DFT results

formula	symmetry	case	functional	remark	result
adsorbed AlH(acac) on the cobalt (0001) surface	-	acac: acetylacetonate	rev-vdW-DF2	-	shortest Al-Co distance (adsorbate Al, surface Co) 2.32 Å; shortest H-Co distance (adsorbate H, surface Co) 1.59 Å; max. C-C bond length (adsorbate) 1.49 Å; length of the Al–O bond in the adsorbed state 1.83 Å; length of the C–O bond in the adsorbed state 1.30 Å; length of the Al–H bond in the adsorbed state 1.83 Å
the reaction acac* + CH3CH2OH* → Hacac* + CH3CH2O* on Ru(0001)	-	Hacac: acetylacetone (enol), acac: acetylacetonate	rev-vdW-DF2	-	breaking O-H bond distance at the TS 1.15 Å; O-H bond length in the transition state (forming bond) 1.29 Å; ν_imag of the transition state (magnitude, slab frozen) 399 cm-1; Bader charge on the adsorbate in the transition state (net) -1.10 e; zero-point energy correction to the forward activation energy -0.13 eV
shorted MIM capacitor with a wurtzite AlN(0001) dielectric and Mo(110) electrodes	-	8 cation planes thick, bcc Mo strained to fit the film, abrupt single-domain model	PBEsol on r2SCAN+rVV10 geometries	the same calculation in HSE06 missed its lab check	n-type SBH (polarization away from the interface) 1.85 eV; electron SBH at the interface on the head side of the polarization vector 2.44 eV; hole barrier height for polarization directed away from the interface 2.39 eV; Schottky barrier for holes ΦBp (P toward the contact) 1.79 eV
a-InGaZnO4 (cooling rate 270 K/ps)	-	In atom (with a share of the trapped electrons; neighbours O at 2.20, 2.23 and 2.25 Å; nearest metal Zn at 2.69 Å; 4.03 Å from the defect) at interstitial H (charge -1; as a hydroxyl; nearest metals Zn at 2.5 Å, Ga at 2.8 Å, In at 2.9 Å, Zn at 3.0 Å and Ga at 3.1 Å)	r²SCAN	not checked against measurements; a learned potential made the glass; metals trap two of the electrons, and in HSE06 such forms are almost never as stable as charge +1; includes a lasting rearrangement of the glass; without the cell's charged background, about 0.2 eV higher per unit of positive charge; with the core hole its sign may differ	In 1s binding energy shift in the initial-state approximation, relative to the In mean in the pristine film 0.26 eV; initial-state chemical shift of the In 1s XPS binding energy from the same atom's defect-free value 0.31 eV
aqueous reaction H3PO4 + Al(OH)2(OAl(OH)2(H2O))(H2O) → P(O)(OH)2(OAl(OH)2(H2O)) + Al(OH)3(H2O)	-	undissociated molecules at 1 mol/L in pure water, no explicit solvent	ωB97M-V/SMD//B3LYP-D4	checked against only a few measurements	reaction free energy at 25 °C -2.0 kJ mol⁻¹; change in electronic energy on reaction -0.4 kJ mol⁻¹
amorphous oxide of In and Ga in the atomic ratio 1:5	-	Ga atom (bonded to 4 O; 3.03 Å from the defect) at interstitial H (charge -1; as H on metal; nearest metals Ga at 1.5 Å, Ga at 2.5 Å, In at 2.5 Å, Ga at 3.0 Å and Ga at 3.2 Å)	LAK on r2SCAN geometries	such values missed their lab check; a learned potential made the glass; usually not the lowest form at this charge; includes a lasting rearrangement of the glass	quadrupole interaction constant C_Q of the ⁷¹Ga nucleus 17.5 MHz
GaN	-	Be_Ga defect, charge -1, no free-carrier scattering, 1e20 defects/cm³	HSE06 (partly with r2SCAN force constants) + T-matrix and Boltzmann transport	the same calculation in r2SCAN missed its lab check on dopants that give free carriers; the defect's scattering is probably a little low	κ_lat perpendicular to c at 300 K 164 W m-1 K-1; c-axis lattice thermal conductivity κL at 300 K 157 W m-1 K-1
amorphous SiO2 surface with OH at an areal density of 4.1 nm⁻²	-	C atom (in C2H5; bonded to 2 H and C, and to Si of the surface) of reacted AlEt3 (split into C4H10Al (on O) and C2H5 (on Si)), coverage 0.69 per nm²	r2SCAN on r2SCAN+rVV10 geometries	one small patch, and a learned potential made the glass; the surface is metastable, as it has a lower form; other products may be lower	Bader effective charge of carbon in the ground state -0.74 e; C Bader charge (core-hole state, incl. hole charge) -1.42 e; increase in the adsorbate's Bader electron population with the core hole (an overestimate of the charge transfer) 0.23
4H-SiC(0001), with one H on each top Si atom, after adsorbing 4.1 H per nm²	-	reaction H(g) → H(surface), 0.98 nm² cell	rev-vdW-DF2//r2SCAN+rVV10	r2SCAN+rVV10 missed its lab check on metals; a rebuilt layer, which a real surface needn't reach; on the hexagonally stacked one of this polytype's two terraces	average reaction energy from zero to this coverage -1.98 eV
substrate-free Hf0.5Zr0.5O2 film 6 cation layers thick, cut parallel to the (001) plane of the monoclinic P21/c crystal	-	Hf and Zr in alternate planes, with 4 H2O taken up on each face per 27 Å² cell	r2SCAN+rVV10	not checked against measurements; some molecules are loosely bound and turn easily; sensitive to the arrangement of H	interplanar spacing of cation planes 1 and 2, indexed from the surface with the higher vacuum energy level 2.621 Å; interplanar spacing of cation planes 2 and 3, indexed from the surface with the higher vacuum energy level 2.597 Å; interplanar spacing of cation planes 3 and 4, indexed from the surface with the higher vacuum energy level 2.595 Å; interplanar spacing of cation planes 4 and 5, indexed from the surface with the higher vacuum energy level 2.579 Å; interplanar spacing of cation planes 5 and 6, indexed from the surface with the higher vacuum energy level 2.562 Å
Co(CH3CH(CH3)NCHCHNC(CH3)CH3)(ads) on CoAl(110) (Al/Co-terminated)	-	-	rev-vdW-DF2	-	max. Co-N bond length (adsorbate) 1.94 Å; max. C-N bond length (adsorbate) 1.49 Å
surface reaction CCN_ads → C2_ads + N_ads on NiAl(110), Al/Ni termination	-	-	rev-vdW-DF2	not checked against measurements	energy change of the surface reaction, each species adsorbed on its own -0.27 eV
single Ru adatom on Mg-substituted Mo(110) (Mg in 1/4 of the top layer)	-	-	GGA-PBEsol	not checked against measurements; the added element's arrangement is assumed	Ed (hopping, easiest direction) 1.767 eV; adatom–substrate atom exchange barrier 1.698 eV
gas-phase reaction Co(MeCp)2 + H2 → Co(MeCp)H + MeCpH	-	-	ωB97M-V//PBE0-D3(BJ)	not checked against measurements; a ground state's spin is unsure; the products need a change of spin; oxidative addition wasn't searched	one-step enthalpic barrier at 298 K, measured from the isolated reactants 152.7 kJ mol⁻¹; Gibbs free energy of activation at 298 K and 1 bar (one step, relative to separated reactants) 184 kJ mol⁻¹; Gibbs free energy of activation at 500 K and 1 bar (one step, relative to separated reactants) 208 kJ mol⁻¹; Gibbs free energy of activation at 700 K and 1 bar (one step, relative to separated reactants) 233 kJ mol⁻¹
orthorhombic Pbcn Hf0.5Zr0.5O2	-	clamped to the polar phase's (001) plane at -3% biaxial strain, in its own lowest orientation, one quasi-random Hf16Zr16O64 cell	r2SCAN+rVV10	not checked against measurements	short lattice constant of the pseudocubic cell 4.889 Å; intermediate edge length of the pseudocubic cell 5.093 Å; longest pseudocubic axis 5.792 Å
Si(100)-(2×1):F with one F per dimer atom	-	etch step (*Si)2(*SiF)SnF + HF(g) → (*Si)(*SiF)SnF2 + *SiH (HF breaking the Sn-Si back bond; Sn in place of the reacting Si atom), 1.18 nm² cell	transition-state theory on rev-vdW-DF2//r2SCAN+rVV10	r2SCAN+rVV10 missed its lab check on barriers	common logarithm of the rate in s⁻¹ per empty site for crossing the barrier from the gas at 1 Torr and 25 °C -12.1; common logarithm of the rate in s⁻¹ per empty site for crossing the barrier from the gas at 1 Torr and 250 °C -5.7; common logarithm of the rate in s⁻¹ per empty site for crossing the barrier from the gas at 1 Torr and 600 °C -2.1; common logarithm of the rate coefficient in s⁻¹ for crossing the barrier from the adsorbed state at 25 °C -11.3; common logarithm of the rate coefficient in s⁻¹ for crossing the barrier from the adsorbed state at 250 °C -0.9; common logarithm of the rate coefficient in s⁻¹ for crossing the barrier from the adsorbed state at 600 °C 4.7
bare Cu(111)	-	reaction Hf(NMe2)4 → C8H23HfN4* + H* (by C-H scission; Hf(NMe2)4 = tetrakis(dimethylamido)hafnium) at a full inhibitor layer of benzotriazole (bound by benzotriazole → C6H4N3* + ½ H2; 4.7 per nm²), 1.48 nm² cell	optB88-vdW//r2SCAN+rVV10	not checked against measurements; a surface atom is drawn up, over an unknown barrier; from a constrained structure, not a true saddle	ETS relative to the separated reactants 2.66 eV; activation barrier from the adsorbed state 3.54 eV
a Si dangling bond (backed by two C and one N) near the interface of nitrided SiO2 on 4H-SiC(11-20)	-	0.6 Å into the 4H-SiC from interface 1, total charge 0, reaction: Si• + HCl → Si-Cl + H	LC-ωPBE	one path at one site in one model; the products have a lower arrangement; not checked against measurements	final-state energy relative to the isolated neutral dangling bond and gas-phase HCl 0.57 eV
[PtCl3(H2O)]⁻ anion in water	-	square planar, singlet	ωB97M-V/SMD//B3LYP-D4 with no outer waters	-	HOMO energy level (E_HOMO) -8.670 eV; lowest unoccupied molecular orbital (LUMO) energy (state may be diffuse) 0.276 eV; solvation free energy (continuum model) -247.2 kJ mol⁻¹; electric dipole moment with respect to the center of mass 9.06 D
wurtzite-type Al0.75Sc0.25N with gallium substituted on 16.7% of the cation sites	-	(0001) film at 0% biaxial strain, one quasi-random Al28Sc12Ga8N48 cell	LDA	not checked against measurements	static dielectric constant in the c-plane, strain-clamped 9.68; ε∥(0) for E ∥ c at fixed strain 12.48
Ir	Fm-3m, #225	in shear on (111) along [-1-12], other stresses relaxed	r²SCAN	not checked against measurements; approximate; only a few wavevectors were tested	soft-phonon-limited theoretical strength (true stress) 29.0 GPa; engineering shear strain γ at first instability 15.7 %
surface reaction SiCl3CH3_ads → SiCl2CH3_ads + Cl_ads on NiSi(111), Ni/Si termination	-	-	harmonic transition-state theory on r2SCAN+rVV10//rev-vdW-DF2	the same calculation in rev-vdW-DF2 missed its lab check on barriers	lg(k_fwd/s⁻¹) at 200 °C 5.3; lg(k_fwd/s⁻¹) at 300 °C 6.5; lg(k_fwd/s⁻¹) at 400 °C 7.3; common logarithm of the rate constant of the back reaction in s⁻¹ per site, at 300 °C and unit coverages -6.6; log10 of the reaction probability per gas-surface collision at 300 °C -5.9
bare Pt(111)	-	surface Pt atom (bonded to 9 Pt, and to C and Mo of the adsorbate; 0.1 Å above the adsorbate-free surface's top heavy atom) beside the adsorbed product of the step Mo(CO)6 → Mo(CO)5* + CO*, coverage 0.94 per nm²	r2SCAN ΔSCF on r2SCAN+rVV10 geometries	its lab check passed, but had no case like this; the program warned about the relaxation's electronic state; the product may have lower forms	Pt 4f7/2 core-level binding energy (CLBE, Fermi-level reference, aligned to one measured peak) 71.56 eV; ΔEB(Pt 4f7/2) relative to the substrate line 0.50 eV; initial-state contribution to the Pt 4f7/2 core-level shift relative to the substrate peak 0.18 eV; ΔBE_final(Pt 4f7/2) vs. substrate peak 0.32 eV
thermal ALD of Al3Sc on Al/Sc-terminated Al3Sc(111) from ScCp2Cl, then Al(N(CH3)2)3, then H2	-	doses: 10 Pa for 2 s then 100 Pa for 10 s then 100 Pa for 10 s, with 5 s purges	a mean-field microkinetic model on r2SCAN+rVV10//rev-vdW-DF2 (worse than guessing on published processes)	this model missed its lab check; the model has no sink for the precursor's carbon, so any that stays limits growth; saturation is unsure, as dense layers rebuild the surface; no growth of Al3Sc, with solid AlN favoured; that may be false, as this functional puts deposition too far uphill; not yet steady	net number of Al atoms deposited per unit area per cycle at 300 °C 0.0099 atoms/nm²; net number of Sc atoms deposited per unit area per cycle at 300 °C 0.00 atoms/nm²
NH2/NH-terminated amorphous Si3N4 (4.3 NH2/nm², 4.3 NH/nm²)	-	reaction [C2H3O2]* + Hf(NO3)4 → NO3* + [C2H3O2]Hf(NO3)3 at a full inhibitor layer of acetic acid (bound by AcOH + NH2* → C2H3O2* + NH3; 4.3 per nm²), less one molecule per cell,, 1.16 nm² cell, gas at 10 Pa	transition-state theory on rev-vdW-DF2//r2SCAN+rVV10	not checked against measurements; from a constrained structure, not a true saddle; its edge-sharing tetrahedra may be unusually reactive; one patch of a glass that a learned potential made; the slab has a lower form; with estimated vibrations	base-10 logarithm of the per-site net rate in s⁻¹ at 150 °C, assuming no competing reactions -15.4; base-10 logarithm of the per-site net rate in s⁻¹ at 250 °C, assuming no competing reactions -13.1; base-10 logarithm of the per-site net rate in s⁻¹ at 350 °C, assuming no competing reactions -11.5
B-doped rocksalt AlN with 16.7% of the cation sites substituted	-	stress-free, one quasi-random Al40B8N48 cell	GGA-PBEsol	the same calculation in HSE06 missed its lab check	theoretical bandgap energy (counting any defect levels) 3.11 eV
the product complex of the gas-phase ligand exchange NbF5 + AlH3 → NbHF4 + AlH2F	-	singlet	PBE0-D3(BJ)//ωB97X-D3(BJ)	not checked against measurements	enthalpy at 298 K with respect to the infinitely separated reactants -142.5 kJ mol⁻¹
OH-terminated m-HfO2(-111) (terminal OH: 2.3 nm⁻², bridging OH: 2.3 nm⁻²)	-	C atom (in C2F3O2; bonded to 3 F and C) of reacted CF3COOH (split into C2F3O2 (on Hf) and H (on O)), coverage 0.76 per nm²	r2SCAN+rVV10	other products may be lower	C-F bond length (min) 1.33 Å; largest bonded C–F distance 1.35 Å; carbon–carbon bond length 1.55 Å; vertical distance above the highest heavy atom of the adsorbate-free surface 2.3 Å
ZnSe	-	Ag_Zn defect	r²SCAN	-	number of unpaired electrons in the 0 charge state 1; number of unpaired electrons in the -1 charge state 0.0
O vacancy with added N near the interface of SiO2 on Si3N4	-	0.2 Å into the amorphous Si3N4 from interface 1	HISS	one site in one model; not checked against measurements	DFT reaction energy of passivation against N2 molecules, EF at mid-gap in amorphous Si3N4 (negative values exothermic) -1.20 eV; passivation reaction energy with NH3 as source and 3/2 H2 as by-product, EF at mid-gap of amorphous Si3N4 (negative if exothermic) 0.03 eV
Zr2PdH2	I4/mmm, #139	r2SCAN structure	HSE06	-	specific Sharvin conductance, (001) plane 0.722 ×10¹⁵ S/m²; specific Sharvin conductance, (100) plane 0.766 ×10¹⁵ S/m²; specific Sharvin conductance, (110) plane 0.782 ×10¹⁵ S/m²; specific Sharvin conductance, (101) plane 0.781 ×10¹⁵ S/m²; specific Sharvin conductance, (111) plane 0.794 ×10¹⁵ S/m²
gas-phase GaHCl fragmenting into GaCl and atomic hydrogen	-	-	CCSD(T)//ωB97X-D3(BJ)	not checked against measurements	dissociation energy at 0 K 0.93 eV